## Sc2In2N (R-3m), (0001) surface
r2SCAN results
remark: on (0001), nearest to In
barrier to splitting adsorbed CO2 in r2SCAN: 1.24 eV
barrier to splitting gaseous CO2 in r2SCAN: 1.18 eV
energy of CO2's fragments side by side in r2SCAN: 0.81 eV
transition-state energy for splitting CO2 in r2SCAN: 1.18 eV

## tetragonal Ni4H3 (I4/mmm, #139), (112) face
r2SCAN results
remark: on (112), next to Ni
barrier to splitting adsorbed CO2 in r2SCAN: 0.44 eV
transition-state energy for splitting CO2 in r2SCAN: 0.26 eV
energy of CO2's fragments side by side in r2SCAN: -1.20 eV

## tetragonal Pt2CrMg (P4/mmm, #123), (111) face
r2SCAN results
remark: on (111), C next to Pt, O to Cr and Mg
barrier to splitting adsorbed CO2 in r2SCAN: 0.50 eV